First-principles data

Lu₃Ni₂Pd [P4/mmm] was studied in GGA-PBEsol, where its DOS within ~0.2 eV of EF equals 0.567 states/eV per atom. Co₃Ni₂Pt [P2/m] was studied in DFT-LDA, where its DOS within ~0.2 eV of EF equals 1.226 states/eV per atom, its DOS spin polarization near EF equals -69.32 % and its max. atomic spin moment ms equals 1.681 μ_B. Ag₂AlCu [P4/mmm] (lattice fixed to that of Ni₂CuAl) was studied in GGA-PBEsol, where its DOS within ~0.2 eV of EF equals 0.244 states/eV per atom, its mean Fermi velocity ⟨vF⟩ equals 11.77 10⁵ m/s, its Hill shear modulus equals 101.7 GPa, its aggregate Young's modulus Y (VRH) equals 283.8 GPa, its c11 equals 561.0 GPa and its c12 equals 374.0 GPa. C₂SeSnZr₄ [P6̄m2] was studied in r2SCAN+rVV10, where its DOS within ~0.2 eV of EF equals 0.343 states/eV per atom.